Computed values

Compound, Space group, Method, p-type doping limit relative to the valence band maximum [eV], EC − EF at the n-type doping limit [eV]
tetragonal ordered Ga0.25Al0.75N, "I-42m, tetragonal", r2SCAN, 0.28, -0.63